Computed values

Calculations on SSe3Sr4 (No. 166) with r2SCAN+D3(BJ) yield a calculated minimum direct band gap of 3.192 eV.
Calculations on AuCl2INaRb3 (No. 6) with DFT (PBEsol) yield a lowest q = 0 optical phonon frequency ν_opt (minus sign if imaginary) of 27.86 cm^-1, a relative permittivity ε_r (electronic contribution, averaged over directions) of 3.036 and a static refractive index n(0) averaged over directions of 1.742.